Simulation summary

clean Si(100)-p(2×2) surface with asymmetric dimers, S atom (bonded to H and C, and to Si of the surface) of intact adsorbed MeSH, coverage 0.85 per nm²
functional: HSE06 ΔSCF on r²SCAN+rVV10 geometries
remark: its lab check passed, but had no case like this; at best metastable, as a reacted form is lower
core-level S 2p3/2 binding energy (from the vacuum level of the adsorbate-free surface, calibrated to one measured line): 169.49 eV

AlN(0001), with NH2 on three in four of the top Al atoms and NH3 on the rest, reaction N-H* + MoO2Br2 → N-MoO2Br* + HBr, 1.00 nm² cell, gas at 10 Pa
functional: transition-state theory on HSE06-D3(BJ)//r²SCAN+rVV10
remark: r2SCAN+rVV10 missed its lab check on sticking probabilities; the adsorbed by-product has given its proton to another atom; the polar slab has an unscreened field
log10 of the reverse rate constant in s⁻¹ (250 °C): 10.4

wurtzite AlN doped with 50% Cr on the cation sites, stress-free, one quasi-random Al24Cr24N48 cell, uniform polarization reversal through the layered hexagonal structure
functional: HSE06 on r²SCAN+rVV10 geometries
remark: a structure wasn't relaxed in its final electronic state; an electronic state is unsure; a structure has almost no gap, so the k-mesh may be too coarse
calculated band gap (at the transition state): 0.98 eV

amorphous In-Ga-Zn-O (In:Ga:Zn = 1:1:2), O atom (bonded to 2 In and 2 Zn; 3.63 Å from the defect) at interstitial H (charge -1; as a hydroxyl; nearest metals Ga at 2.5 Å, Zn at 2.8 Å, In at 2.9 Å, Ga at 3.0 Å and Zn at 3.3 Å)
functional: HSE06 on r²SCAN geometries
remark: such values missed their lab check; a learned potential made the glass; metals trap two of the electrons, and in HSE06 such forms are almost never as stable as charge +1; includes a lasting rearrangement of the glass
quadrupole coupling C_Q of ¹⁷O: 3.33 MHz

gas-phase dissociation ZrEt⁺ (rearranged) → Zr + C2H5⁺
functional: ωB97M-V//ωB97X-D3(BJ)
remark: not checked against measurements; an atom's spin-orbit lowering may be too small
dissociation energy at 0 K: 4.55 eV

[Cd(C6H4O2)(H2O)3] in aqueous solution, distorted square pyramidal, singlet, ligand bound by 2 phenolic O; ligand, in any protonation state: catecholate
functional: B3LYP-D4/C-PCM with no outer waters
shortest bond length from Cd to the ligand's phenolic O: 2.197 Å
longest bond length from Cd to the ligand's phenolic O: 2.202 Å
shortest bond length from Cd to water: 2.345 Å
longest bond length from Cd to water: 2.355 Å

bixbyite diindium trioxide (Ia-3), H in an interstitial position (H_i), charge +1, no free-carrier scattering
functional: HSE06 (partly with r²SCAN force constants) + T-matrix and Boltzmann transport
remark: the same calculation in r2SCAN missed its lab check on dopants that give free carriers; the defect's scattering is probably a little low
threshold defect concentration (lowering the lattice thermal conductivity at 300 K by 10%): 2.7e+20 cm⁻³

the gas-phase dissociative electron attachment e⁻ + Ga(CF3) → Ga + CF3⁻
functional: CCSD(T)//ωB97X-D3(BJ)
remark: not checked against measurements
thermochemical threshold energy at 0 K: 1.04 eV

AlCl3 + Si2H6 → AlHCl2 + SiH3SiH2Cl (gas-phase ligand exchange)
functional: ωB97X-D3(BJ)
reaction entropy at 298 K and 1 bar: 22.9 J/(mol K)
zero-point contribution to the reaction enthalpy: -1.0 kJ/mol

amorphous InGaZnO4 (cooled at 270 K/ps), O atom (bonded to 2 Ga and 1 Zn at 1.84 to 2.08 Å), defect-free, quenched sample 6
functional: HSE06 on r²SCAN geometries
remark: such values missed their lab check; a learned potential made the glass; the sign means little, as η is near 1
quadrupole coupling C_Q of ¹⁷O: -4.14 MHz

an isolated pair of neutral Co and Tc atoms, lowest electronic state found, relative to the separate atoms
functional: scalar-relativistic MP2
remark: not checked against measurements
interaction energy (0.7 Å apart): 535.5 eV
interaction energy (0.8 Å apart): 298.2 eV
interaction energy (1 Å apart): 100.6 eV
interaction energy (1.1 Å apart): 57.68 eV

gas-phase ion-pair formation e⁻ + TaCl2(NMe2) → TaCl2⁻ + NMe2⁺ + e⁻
functional: ωB97M-V//ωB97X-D3(BJ)
remark: not checked against measurements; a ground state's spin is unsure; spin-contaminated; the ion is taken intact, though it has a lower isomer
thermochemical threshold energy at 0 K: 11.22 eV

the reaction CH2CO* → CH2* + CO* on Mo(111)
functional: harmonic transition-state theory on rev-vdW-DF2
remark: this method missed its lab check on barriers
log10 of the forward rate constant in s⁻¹ (200 °C): 8.0
log10 of the forward rate constant in s⁻¹ (300 °C): 8.8
log10 of the forward rate constant in s⁻¹ (400 °C): 9.5
log10 of the backward rate constant in s⁻¹ (300 °C, per site at unit coverages): 7.6
log10 of the reaction probability per collision from the gas (300 °C): 0.0

pristine Rh(111), O atom (bonded to O, and to 2 Rh of the surface) of intact adsorbed O2, coverage 1.01 per nm²
functional: RPBE ΔSCF on r²SCAN+rVV10 geometries
core-level O 1s binding energy (from the Fermi level, calibrated to one measured line): 531.34 eV

TiO2 in the rutile structure with Al on 1 of the Ti sites and F on 1 of the O sites in 8 formula units, lowest arrangement found, (110) film clamped to the lattice of MoO2, space group P1, the ideal rutile cell's axes a ≤ b
functional: PBEsol
remark: the same calculation in r2SCAN+rVV10 missed its lab check; the cell is polar, so this may be a frozen ferroelectric's response; r2SCAN+rVV10 missed a lab check of how strain shifts anatase's soft mode; undoped rutile TiO2 comes out much too soft
soft-mode frequency along a: 175 cm-1
soft-mode frequency along b: 104 cm-1
soft-mode frequency along c: 133 cm-1
soft-mode share of the ionic permittivity along a: 0.18
soft-mode share of the ionic permittivity along b: 0.22
soft-mode share of the ionic permittivity along c: 0.42

surface reaction SiI2CH2CHCH2(a) → CH2CHCH2(a) + SiI2(a) over Ni-terminated Ni2Si(100) (δ phase, axes b < a < c)
functional: harmonic transition-state theory on r²SCAN+rVV10//rev-vdW-DF2
remark: the same calculation in rev-vdW-DF2 missed its lab check on barriers; a bond is so stretched that an adsorbate may be little more than its pieces
log10 of the backward rate constant in s⁻¹ (300 °C, per site at unit coverages): 6.4

hexagonal K2Ni12As7 (P-6), r2SCAN structure
functional: r2SCAN
product ρλ of resistivity and mean free path (constant mean free path, along a): 41.1 ×10⁻¹⁶ Ω m²
product ρλ of resistivity and mean free path (constant mean free path, along c): 10.4 ×10⁻¹⁶ Ω m²
product ρλ of resistivity and mean free path (constant mean free path, from the conductivity's mean over directions): 20.7 ×10⁻¹⁶ Ω m²

the gas-phase dissociation CF3OCH3 → CF3 + OCH3, parent molecule: methyl trifluoromethyl ether
functional: B2GP-PLYP-D3(BJ)//ωB97X-D3(BJ)
remark: not checked against measurements
bond dissociation energy at 0 K: 4.36 eV

isolated slab with 6 metal-atom layers built from bulk P42/nmc ZrO2 in the (101) orientation, indexed on a 3.6 × 3.6 × 5.2 Å cell, bare, doped with 2 Al for Zr and 1 O vacancy per 45 Å² cell, dopants in the middle layers
functional: r²SCAN on r²SCAN+rVV10 geometries
remark: not checked against measurements; the doped film is only metastable
solution energy (taking up corundum and giving off monoclinic ZrO2): 1.221 eV per Al
magnitude of the change on doping in the vacuum-level step: 0.08 eV

3C-carborundum, Pd replacing Si (PdSi), charge +2, no free-carrier scattering, 1e20 defects/cm³
functional: PBEsol (partly with r²SCAN force constants) + T-matrix and Boltzmann transport
remark: the same calculation in r2SCAN missed its lab check on dopants that give free carriers; the defect's scattering is probably a little low; may not be converged in the phonon mesh; from a small supercell, whose images affect the defect strongly
lattice thermal conductivity at 300 K (free paths limited by boundaries to 20 nm): 29.1 W/(m K)
lattice thermal conductivity at 300 K (free paths limited by boundaries to 100 nm): 62.3 W/(m K)
lattice thermal conductivity at 300 K (free paths limited by boundaries to 1000 nm): 98.5 W/(m K)

gas-phase reaction PCl2(OtBu) → PCl2 + OtBu
functional: a collision-limit estimate on PBE0-D3(BJ)
remark: not checked against measurements
log10 of an upper bound on the high-pressure rate constant in s⁻¹ (200 °C): -17.7
log10 of an upper bound on the high-pressure rate constant in s⁻¹ (300 °C): -11.2
log10 of an upper bound on the high-pressure rate constant in s⁻¹ (400 °C): -6.6

gas-phase ion-pair formation e⁻ + InH3(SMe2) → InH2(SMe2)⁺ + H⁻ + e⁻
functional: ωB97M-V//ωB97X-D3(BJ)
remark: not checked against measurements
thermochemical threshold energy at 0 K: 7.94 eV

aqueous-phase [MoF(OH)3(H2O)2]−, octahedral, quartet
functional: ωB97M-V/SMD//B3LYP-D4 with no outer waters
intrinsic atomic orbital charge on Mo: 1.44 e
intrinsic atomic orbital charge on the F ligand: -0.71 e
mean intrinsic atomic orbital charge per hydroxide ligand: -0.67 e
mean intrinsic atomic orbital charge per water ligand: 0.15 e
intrinsic atomic orbital charge on the most positive H: 0.434 e
spin population on Mo: 2.78

amorphous In-Zn oxide (In:Zn = 1:3), In atom (bonded to 6 O; 3.68 Å from the defect) at an O vacancy holding one H (charge +1; as H on metal; the missing O was bonded to 2 In and 2 Zn; nearest metals Zn at 1.8 Å, In at 2.2 Å, In at 2.4 Å, Zn at 2.6 Å and Zn at 3.0 Å)
functional: HSE06 on r²SCAN geometries
remark: such values missed their lab check, which had only other elements; a learned potential made the glass
quadrupole coupling C_Q of ¹¹⁵In: 118 MHz

hexagonal Y2Ni12P7 (P-6), r2SCAN structure
functional: LAK
product ρλ of resistivity and mean free path (constant mean free path, along a): 57.4 ×10⁻¹⁶ Ω m²
product ρλ of resistivity and mean free path (constant mean free path, along c): 13.7 ×10⁻¹⁶ Ω m²
product ρλ of resistivity and mean free path (constant mean free path, from the conductivity's mean over directions): 27.8 ×10⁻¹⁶ Ω m²

α-cristobalite SiO2(101) terminated by 4.9 non-geminal single silanol groups per nm², reaction O-InMe2* + O3 → O-InMe(OOOMe)* (oxidant's insertion; following O-H* + InMe3 → O-InMe2* + CH4; the grafted In is bonded to one O and one OH of the surface), 1.63 nm² cell
functional: ωB97M-V//r²SCAN+rVV10
remark: not checked against measurements; the surface has already gained unpaired spins
adsorption energy before reaction (negative if bound): -0.33 eV

wurtzite GaN (P63mc), Ca on Ga's site, in its lowest form at each charge
functional: DD-r²SCAN
remark: not checked against measurements
transition level above valence band (+1/0): 0.31 eV
pressure coefficient of the transition level's height above the valence band (+1/0): -6 meV/GPa
pressure coefficient of the transition level's depth below the conduction band (+1/0): 43 meV/GPa

an interstitial O2 molecule in amorphous In-Ga-Zn oxide (In:Ga:Zn = 5:1:3), charge -2, as a peroxide ion, with O bonded to Zn at 1.99 Å, In at 2.25 Å, and O bonded to Zn at 2.07 Å, In at 2.22 Å
functional: r2SCAN
remark: a learned potential made the glass; in a larger cell the conduction band may take its electrons
O-O bond length: 1.481 Å
highest harmonic wavenumber of the defect's atoms, with the host held: 874 cm-1
mean Bader charge of that O: -0.72 e

amorphous Si3N4, surface groups: 4.3 NH2/nm² + 4.3 NH/nm², inhibitor layer of (3-aminopropyl)triethoxysilane (bound by APTES → SiC9H22NO3* + H*, opening a bond of the surface), 1.16 nm² cell
functional: optB88-vdW//r²SCAN+rVV10
remark: r2SCAN+rVV10 missed its lab check on layers' densities and losses; one patch of a glass that a learned potential made; sensitive to the site; the slab has a lower form; this layer may not form
saturation coverage (until sites run out or further molecules gain over 0.5 eV less than the first): 2.6 molecules per nm²

vacant O site with 2 hydrogen atoms introduced, located close to where amorphous Al2O3 meets the (001) face of bixbyite In2O3, 2.4 Å into the bixbyite In2O3 from interface 1
functional: HSE06
remark: one site in one model; shallow levels aren't counted; the passivant doesn't stay bonded at the defect; a nearby site is lower; a lower state of another sort isn't counted; its depth differs with its charge
stable charge with the Fermi level at the VBM of bixbyite In2O3: 4 e
stable charge with the Fermi level at the CBM of bixbyite In2O3: 2 e

gas-phase reaction HfCl4 + Si(OH)2(OSiH3)2 → Hf(OSi(OH)(OSiH3)2)Cl3 + HCl, second reactant: a molecular model of a geminal silanol; surface modeled: silica
functional: ωB97X-D3(BJ)
remark: the new group bends back onto the metal, which a surface may not allow
reaction entropy at 298 K and 1 bar: -41.2 J/(mol K)
zero-point contribution to the reaction enthalpy: -7.8 kJ/mol

BN (F-43m), P on B's site, neutral
functional: HSE06 (partly with r²SCAN force constants) + T-matrix and Boltzmann transport
remark: the same calculation in r2SCAN missed its lab check; from a small supercell, whose images affect the defect strongly
threshold defect concentration (lowering the lattice thermal conductivity at 300 K by 10%): 4.9e+18 cm⁻³
threshold defect concentration (lowering the lattice thermal conductivity at 300 K by 50%): 7.3e+19 cm⁻³